{"formula": "elementary step MoO2I2* + Si* → MoO2I* + SiI* on Mo(321)", "xc": "harmonic transition-state theory on r2SCAN+rVV10//rev-vdW-DF2", "remark": "the same calculation in rev-vdW-DF2 missed its lab check on barriers; no saddle, and the path may rise further", "log10 of the forward rate constant in s⁻¹ (200 °C, per site at unit coverages)": -11.0, "log10 of the forward rate constant in s⁻¹ (300 °C, per site at unit coverages)": -6.7, "log10 of the forward rate constant in s⁻¹ (400 °C, per site at unit coverages)": -3.7}
{"formula": "α-Al2O3", "sg": "R-3c", "case": "P on O's site, in its lowest form at each charge", "xc": "HSE06", "remark": "not checked against measurements", "relaxation volume (charge -1, Fermi level at the valence band top) [Å³]": 19.4, "relaxation volume (charge -1, Fermi level at the conduction band bottom) [Å³]": 11.2, "slope of the formation energy with tensile biaxial strain in the (001) plane (charge -1, Fermi level at the valence band top) [meV/%]": -595, "slope of the formation energy with tensile strain under uniaxial stress along [100] (charge -1, Fermi level at the valence band top, minimum over orientations) [meV/%]": -218, "slope of the formation energy with tensile strain under uniaxial stress along [100] (charge -1, Fermi level at the valence band top, maximum over orientations) [meV/%]": -189}
{"formula": "CH2-bridged OSG (SiCOH) with CH2 at 25% of the bridging sites (modeled as Si32C16O48H32)", "case": "reaction Si-O + H2 → Si-H + H-O of one molecule with one Si-O bond, transition structure for scission of a representative 1.63 Å bond in a 128° Si–O–Si bridge, target Si bound to 4 O, departing O to 2 Si", "xc": "r2SCAN+rVV10", "remark": "the glass is a bond-switching model", "imaginary wavenumber with the rest of the glass held still [cm-1]": 999, "distance from the attacked Si to the leaving O [Å]": 1.96, "distance from the attacked Si to the molecule's attacking H [Å]": 1.67, "distance from the molecule's attacking H to the transferred H [Å]": 1.01, "distance from the leaving O to the transferred H [Å]": 1.21}
{"formula": "amorphous Ga2O3", "case": "Ga atom (neighbours O at 1.81, 1.84, 1.85 and 1.87 Å; nearest metal Ga at 2.76 Å; 4.87 Å from the defect) at an O vacancy (charge +1; the missing O was bonded to 2 Ga; nearest metals Ga at 1.9 Å, Ga at 2.9 Å, Ga at 3.1 Å, Ga at 3.4 Å and Ga at 3.5 Å)", "xc": "LAK on r2SCAN geometries", "remark": "not checked against measurements; a learned potential made the glass; the isotropic part lacks core polarization; this form is never the stable one in HSE06", "isotropic ⁶⁹Ga hyperfine coupling [MHz]": 17.3, "principal ⁶⁹Ga hyperfine value (smallest in size) [MHz]": 15.9, "principal ⁶⁹Ga hyperfine value (middle in size) [MHz]": 16.6, "principal ⁶⁹Ga hyperfine value (largest in size) [MHz]": 19.6}
{"formula": "a-InGaZnO4 (cooling rate 270 K/ps)", "case": "Zn atom (bonded to 4 O; 3.81 Å from the defect) at interstitial H (charge -1; as H on metal; nearest metals Zn at 1.7 Å, In at 1.8 Å, Zn at 2.9 Å, Ga at 3.2 Å and In at 3.4 Å)", "xc": "r2SCAN", "remark": "not checked against measurements; a learned potential made the glass; usually not the lowest form at this charge; includes a lasting rearrangement of the glass; without the cell's charged background, about 0.2 eV higher per unit of positive charge; with the core hole its sign may differ", "initial-state Zn 1s binding-energy shift (relative to its element's mean in the defect-free film) [eV]": -0.06, "initial-state Zn 1s binding-energy shift (relative to the same atom without the defect) [eV]": 0.38}
{"formula": "isolated Cl atom on suspended pristine monolayer h-BN", "xc": "HSE06-D3(BJ) on r2SCAN+rVV10 geometries", "remark": "barely checked against measurements", "binding energy (at its deepest site, against the free atom, positive if bound) [eV]": 0.50, "energy relative to ½ Cl2 (at its deepest site) [eV]": 0.82}
{"formula": "initially bare bixbyite In2O3(111), after replacing 1.7 O per nm² by S", "case": "surface area of 1.78 nm² per cell", "xc": "r2SCAN+rVV10", "mean Bader charge (added S bonded to 3 In) [e]": -0.91, "mean S-In bond length (added S bonded to 3 In) [Å]": 2.536}
{"formula": "asymmetric Σ3 (77-5)/(-1 -1 11) tilt boundary about [1-10] in rock-salt-structured TiN", "xc": "PBEsol", "remark": "not checked against measurements", "grain boundary energy [J/m²]": 2.634}
{"formula": "diamond cubic Si", "sg": "Fd-3m", "case": "point defect Pt_{Si}", "xc": "HSE06", "remark": "not converged with the cell's size; unreliable, as a larger cell changes the relaxation energy greatly", "mean phonon energy (electron capture at charge +1) [meV]": 35}
{"formula": "low-cristobalite SiO2(101) (NH2 coverage: 4.9 nm⁻²)", "case": "band of the torsion of CH3 bonded to N (one mode per cell) at the reacting site after the step N-H* + Hf(NEtMe)4 → N-Hf(NEtMe)3* + HNEtMe, in-plane cell area of 1.6 nm²", "xc": "rev-vdW-DF2", "remark": "such values missed their lab check in r2SCAN+rVV10; one of several forms of this termination; the product may have lower forms", "harmonic wavenumber [cm-1]": 293}
{"formula": "adlayer of CH3O on the Si-terminated (10-12) surface of TaSi2", "case": "in-plane cell area 1.53 nm²", "xc": "RPBE//rev-vdW-DF2", "remark": "not checked against measurements", "mean formation energy per adsorbate (0.7 per nm², against CH4(g), H2O(g) and H2(g)) [eV]": 0.55, "mean formation energy per adsorbate (2.6 per nm², against CH4(g), H2O(g) and H2(g)) [eV]": 0.67, "mean formation energy per adsorbate (3.9 per nm², against CH4(g), H2O(g) and H2(g)) [eV]": 0.69, "mean formation energy per adsorbate (5.2 per nm², against CH4(g), H2O(g) and H2(g)) [eV]": 0.68, "mean formation energy per adsorbate (6.5 per nm², against CH4(g), H2O(g) and H2(g)) [eV]": 0.77}
{"formula": "clean RuAl(110) surface", "case": "O atom (in OS; bonded to S, and to Al and Ru of the surface) of reacted SOCl2 (split into OS (on Al and Ru) and 2 × Cl (on Al and Ru)), θ = 1.00 nm⁻²", "xc": "r2SCAN ΔSCF on r2SCAN+rVV10 geometries", "remark": "not checked against measurements; other products may be lower", "core-level O 1s binding-energy shift (relative to O bonded to S in gaseous SOCl2, after adding the adsorbate-free surface's work function) [eV]": -4.22, "initial-state part of the O 1s shift (relative to O bonded to S in gaseous SOCl2, after adding the adsorbate-free surface's work function) [eV]": -0.48, "final-state (screening) part of the O 1s shift (relative to O bonded to S in gaseous SOCl2, after adding the adsorbate-free surface's work function) [eV]": -3.74}
{"formula": "w-AlN", "case": "point defect Zn_{i}, defect charge of +2", "xc": "HSE06", "distance from Zn to Al (the nearest Al) [Å]": 2.33, "stretching force constant between Zn and Al (the nearest Al) [eV/Å²]": 8.6, "distance from Zn to Al (the 2nd to 3rd nearest Al) [Å]": 2.42, "stretching force constant between Zn and Al (the 2nd to 3rd nearest Al) [eV/Å²]": 6.8, "distance from Zn to Al (the 4th to 5th nearest Al) [Å]": 2.47, "stretching force constant between Zn and Al (the 4th to 5th nearest Al) [eV/Å²]": 6.3}
{"formula": "reaction Ru(chd)(CO)2* → Ru(CO)2* + chd* on Ru(10-15)", "case": "chd: 1,3-cyclohexadiene", "xc": "r2SCAN+rVV10//rev-vdW-DF2", "remark": "the same calculation in rev-vdW-DF2 missed its lab check; the barrier may be far too high, as the path may not begin at the reactant's lowest pose", "activation barrier from the adsorbed reactant [eV]": 0.97}
{"formula": "baddeleyite-type HfO2", "case": "point defect W_{Hf}, spin magnetic moments of 2 and 1 μB in charge states -2 and -3, respectively, metastable in charge state -2", "xc": "HISS", "remark": "one charge is never the lowest (negative U); the same atoms are lower as another defect; the carrier changes its orbital on the way; one vibration describes it poorly; such barriers missed their lab check, and real ones can be far lower", "classical capture barrier from the configuration-coordinate curves (electron capture at charge -2) [eV]": 0.62}
{"formula": "α-Si3N4", "case": "point defect Ge_{Si}, substitutional on Wyckoff letter c (multiplicity 6), nitrogen coordination number 4, mean neighbour distance 1.74 Å", "xc": "HSE06", "remark": "a further charge may be stable", "highest stable charge [e]": 0.00, "lowest stable charge [e]": -2}